Calculations on VRh (P4/mmm) (at 9 GPa) with AM05 yield a theoretical VBM–CBM gap of 0.00 eV.
Calculations on CrZn3Se4 (P-43m) (no spin) with HSE12s (remark: doubtful) yield a theoretical VBM–CBM gap of 1.78 eV.
Calculations on BBrClI (P2$_{1}$/m) (under biaxial strain of +1% in the (010) plane) with GW (G0W0 from HSE06) yield a theoretical VBM–CBM gap of 6.66 eV.
Calculations on Ga$_{2}$MoNb$_{2}$ (P4/mbm) with r²SCAN yield a theoretical VBM–CBM gap of 0.00 eV.
Calculations on rocksaline MgMoN$_{2}$ (under biaxial strain of -1.5% in the (0001) plane) with PBE0@PBE yield a theoretical VBM–CBM gap of 2.26 eV.
With DD-RSH-CAM, we obtain for CdFr$_{4}$P$_{2}$ (R$\bar{3}$m) a theoretical VBM–CBM gap of 1.25 eV.
Calculations on RaO (Fm-3m) with LDA+SOC yield a theoretical VBM–CBM gap of 1.45 eV.
With HISS, we obtain for BrN$_{3}$O$_{3}$Ru (P6$_{3}$mc) (fixed FeN$_{3}$O$_{3}$Br cell) a theoretical VBM–CBM gap of 2.46 eV.
With r²SCAN, we obtain for BIr$_{6}$Y$_{2}$ (Fm$\bar{3}$m) (under biaxial strain of -1% in the (001) plane) a theoretical VBM–CBM gap of 0.00 eV.
Calculations on Zn4Cd6SeSTe8 (P1) (+0.5% biaxial strain in the (001) plane) with HSE06 yield a theoretical VBM–CBM gap of 1.64 eV.
With HSE06, we obtain for CGeZr$_{2}$ MAX phase (P6$_{3}$/mmc) ((0001) in-plane biaxial strain of +2.25%, no out-of-plane cell relaxation) a theoretical VBM–CBM gap of 0.00 eV.
Calculations on ordered Rb$_{0.5}$Na$_{2.5}$As (Immm) with BEEF-vdW yield a theoretical VBM–CBM gap of 0.00 eV.
Calculations on GeHfMg$_{2}$O$_{6}$ (R3) (R3 configuration, 54% heteroatomic pairs) with HSE06 yield a theoretical VBM–CBM gap of 5.34 eV.
With HSE06, we obtain for BeOsSi (I4mm) a theoretical VBM–CBM gap of 1.21 eV.
With LDA, we obtain for AgAl$_{6}$Co$_{5}$ (Cmmm) a theoretical VBM–CBM gap of 0.00 eV.
With AM05, we obtain for Ag$_{3}$AsO$_{3}$ (R3c) a theoretical VBM–CBM gap of 1.77 eV.